Task: estimate the r2SCAN meta-GGA result for a Ba<sub>3</sub>Cu<sub>2</sub>F<sub>3</sub>LiSSe<sub>2</sub>(201) slab [Pmmn].
Answer: surface energy 0.46 J/m2

Task: estimate the r2SCAN meta-GGA result for scheelite lutetium(III) phosphate.
Answer: density 7.18 g/cm³, energy above competing phases 78 meV/atom and cohesive energy 6.36 eV/atom
When LuPO4 (I41/amd) is measured, the density is 6.5 g/cm³ (single crystal, Ce-activated).